DFT results

Zn substituting for Cu in LaCuO3 (R-3c) (1 in 8) was studied in PET-OMAD-S (machine-learned potential), where its substitution energy equals -1.17 eV.
Within r2SCAN meta-GGA, Rh2Mg (No. 194) is found to have a lattice constant a of 5.100 Å, a lattice constant c of 8.361 Å, a density of 8.115 g/cm³, a mean distance to the nearest neighbour of 2.657 Å and a shortest distance between two atoms of 2.478 Å.
Within OFR2, a neutral Ba monovacancy (site 1 of 2) in AgBa4Ge (No. 15) (24-atom cell, from the pure elements) (remark: doubtful: it includes the strain energy of another functional's geometry) is found to have a formation energy of 0.44 eV.
Within MS1, vanadium replacing Zr in ZrLa2SrO6 (No. 146) (1 in 4) (remark: doubtful: it includes the strain energy of another functional's geometry) is found to have a substitution energy of 3.58 eV.
Within HSE06 hybrid DFT, neutral antisite Se on the Ag sublattice in GaZnAgSe3 (No. 8) (36-atom cell, from the pure elements) (remark: doubtful: it includes the strain energy of another functional's geometry) is found to have a formation energy of 2.30 eV.
A (100)-oriented slab of KCuO2 (potassium cuprate(III)) (about 9 Å thick, with Rb for the outermost K) was studied in DFT (PBEsol), where its electron affinity equals 2.95 eV.
AgPdZr4 (110) (No. 123) (9.3 Å film) was studied in DFT (PBEsol), where its density of states within about 0.2 eV of the Fermi level equals 1.157 states/eV per atom.
Within r2SCAN meta-GGA, Ga4CuY5 (110) (No. 123) (7.4 Å film) is found to have a mean distance to the nearest neighbour of 3.017 Å, a distance between the film's outermost nuclei of 5.342 Å and a shortest distance between two atoms of 2.789 Å.